Computed values

DFT-HSE06 run on ordered Cs₂AuAs₀.₅P₀.₅ (Amm2) finished: average distance from P to its 2 nearest neighbors = 2.389 Å
DFT-PBEsol run on RbNaCuP (P2₁/m) finished: average distance from P to its 2 nearest neighbors = 2.223 Å